First-principles data

SrNi2Pd3 [P6/mmm] by a learned potential, on a structure that the potential relaxed and DFT didn't => volume of the MLFF-optimized structure without DFT optimization 16.86 Å³ per atom, MLFF formation energy E_form of the MLFF-optimised structure without DFT re-optimisation -0.241 eV atom⁻¹, MLIP energy above competing phases (MLIP-relaxed structure, no DFT relaxation) 105 meV/atom
Ra2AcSbO6 [R-3] by HSE => average volume per atom 17.2 Å³ per atom